Simulation summary

titanium(III) nitride (TiN) (Fm3̄m), Na-on-Ti substitution
functional: RPBE on r2SCAN geometries
remark: not checked against measurements
heat of solution of sodium (references: bulk Na and bulk Ti): 3.01 eV

a free-standing (100) film of 6 cation layers cut from polar orthorhombic (Pca21) Hf0.5Zr0.5O2, polar axis c, Hf and Zr in alternate planes, with 2 H2O taken up on each face per 26 Å² cell
functional: one-shot HSE06 on r2SCAN+rVV10 orbitals and geometries
remark: this method missed its lab check; sensitive to the arrangement of H; the k-mesh can miss a band edge
ionization energy (IE) from the bulk VBM at the face with positive polarization charge: 6.83 eV
bulk-referenced ionization potential of the negatively polarized surface: 6.75 eV

monoclinic (P21/c) HfO2 with Gd on 6.25% of the cation sites, Sc on 6.25% of the cation sites and compensating vacancies on 3.12% of the O sites, stress-free, one quasi-random Hf28Gd2Sc2O62 cell
functional: DFT (r2SCAN)
remark: not checked against measurements
energy relative to the polar orthorhombic Pca2_1 phase: -47.2 meV per formula unit

the reaction Al(CH3)3Br* → Al(CH3)2Br* + CH3* on Mo(321)
functional: rev-vdW-DF2
remark: the saddle is mainly another motion than the bond's breaking
aluminum-carbon distance in the activated complex (bond being broken): 2.04 angstrom
magnitude of the imaginary vibrational wavenumber at the saddle point, slab kept rigid: 68 cm⁻¹
Q_ads^TS (Bader, net): -0.65 e
zero-point vibrational energy correction to the forward reaction barrier: -0.03 eV

gas-phase reaction Zr(tBu)(OMe)3 → Zr(OMe)3 + tBu
functional: a collision-limit estimate on r2SCAN-D4//PBE0-D3(BJ)
remark: not checked against measurements
log10 of the upper-bound first-order rate constant (s⁻¹) in the high-pressure limit at 200 °C: -4.1
log10 of the upper-bound first-order rate constant (s⁻¹) in the high-pressure limit at 300 °C: 0.2
log10 of the upper-bound first-order rate constant (s⁻¹) in the high-pressure limit at 400 °C: 3.3

the aqueous cleavage of the Ge-H bond of GeH(SiH3)(OH)-H (a cluster model of SiGe) by OH⁻, 3 further explicit waters, etchant at 1 mol/L, associative path
functional: PBE0-D3(BJ)/SMD//B3LYP-D4
remark: this method missed its lab check; the change with temperature is unreliable; rough, as its top isn't a saddle; ωB97M-V's barriers for Ge and SiGe are far above those from measured etch rates
log10(k_Eyring/s⁻¹) per bond at 80 °C with 1 mol/L etchant: -3.6

cleavage of the Co(NO)(PF₃)–CO bond in gas-phase Co(CO)(NO)(PF₃)
functional: r2SCAN-D4//ωB97X-D3(BJ)
remark: not checked against measurements
bond strength (BDE, 0 K): 2.05 eV

CH₃CCH adsorbed on Si-terminated IrSi(011) (axes b < a < c)
functional: detailed balance with unit sticking on r2SCAN+rVV10//rev-vdW-DF2
remark: the same calculation in rev-vdW-DF2 missed its lab check on binding energies
log10 k_des(200 °C) in s⁻¹: -8.4
log10 k_des(300 °C) in s⁻¹: -3.9
log10 k_des(400 °C) in s⁻¹: -0.7

rutile titanium(IV) oxide, Fe-on-Ti substitution, charge +2, spin 2, about Cs symmetry, nucleus: O with 1 Fe at 1.85 Å and 2 Ti at 1.97 to 1.99 Å, 1.85 Å from the atom with the most spin
functional: hybrid DFT (HSE06)
¹⁷O A-tensor eigenvalue of smallest magnitude: -1.12 MHz
¹⁷O principal hyperfine coupling constant (middle by magnitude): -3.05 MHz
¹⁷O A-tensor eigenvalue of largest magnitude: 9.06 MHz
core spin-polarisation contribution to A_iso(¹⁷O): -1.34 MHz

adsorbate-free Si(001)-(2×1) with one Sb atom immediately below the reaction site, reaction SiH3CH3(g) → SiH2CH3* + H* (dissociative adsorption) at the two atoms of one dimer (bare Si and bare Si), surface cell area 2.36 nm²
functional: rev-vdW-DF2//r2SCAN+rVV10
remark: not checked against measurements
E_ads of the unreacted molecule (negative = bound): -0.46 eV
reaction energy from separated reactants to product: -1.90 eV

NH₂N_ads on iridium (111)
functional: rev-vdW-DF2
remark: this method missed its lab check
energy of formation from NH₃(g) and H₂(g): 1.05 eV

Ga vacancy with added 3 H near the interface of amorphous SiO2 on amorphous InGaZnO4 (model 2), z = 2.4 Å into amorphous InGaZnO₄, with z = 0 at interface 1
functional: HISS
remark: one site in one model; a metastable level in HSE06; the glass itself may hold the carrier; includes a wider rearrangement of the stack; the same calculation in HSE06 missed its lab check
(+2/+1) charge transition level above the a-InGaZnO₄ VBM: 2.58 eV
(+1/0) charge transition level above the a-InGaZnO₄ VBM: 0.25 eV

amorphous InGaZnO4, In atom (bonded to 5 O; 3.74 Å from the defect) at interstitial H (charge -1; as a hydroxyl; nearest metals Ga at 2.5 Å, Ga at 2.7 Å, In at 2.7 Å, Zn at 2.7 Å and Ga at 2.8 Å)
functional: HSE06 on r2SCAN geometries
remark: such values missed their lab check, which had only other elements; a learned potential made the glass; it may ionize in a larger cell; metals trap two of the electrons, and in HSE06 such forms are almost never as stable as charge +1; includes a lasting rearrangement of the glass; the sign means little, as η is near 1
C_Q(¹¹⁵In): 160 MHz

thermal ALD of rhodium on Rh(211) with Rh(CH₂CHCH₂)₃ as the precursor, followed by O₂ and then H₂, doses: 10 Pa for 2 s then 100 Pa for 10 s then 100 Pa for 10 s, with 5 s purges
functional: a mean-field microkinetic model on r2SCAN+rVV10//rev-vdW-DF2 (worse than guessing on published processes)
remark: this model missed its lab check; every site acts as a step edge in the model; the precursor already loosens a ligand as it lands; the model has no sink for the precursor's carbon, so any that stays limits growth; saturation is unsure, as dense layers rebuild the surface; the slab's lower magnetic state isn't used
low-temperature edge of the ALD window for temperatures scanned from 50 to 400 °C: 50 °C

a-HfO₂ with an areal fluorine density of 6.7×10¹⁴ cm⁻², reaction Hf* + F* + C2H6(g) → Hf(C2H5)* + HF(g) at a top Hf atom (originally bonded to 5 F and 1 O), surface unit cell of 1.19 nm²
functional: r2SCAN+rVV10
remark: not checked against measurements; one patch of a glass that a learned potential made; the surface is metastable, as it has a lower form
reaction energy of the ligand's uptake: 2.36 eV

wurtzite ZnO with Mg on 66.7% of the cation sites, (0001) film at -3% biaxial strain, one quasi-random Mg32Zn16O48 cell, single domain
functional: DFT (PBEsol)
remark: not checked against measurements
e33: 1.11 C m⁻²
e31: -0.73 C m⁻²
e15: -0.59 C m⁻²
effective e31 of a clamped film: -1.23 C m⁻²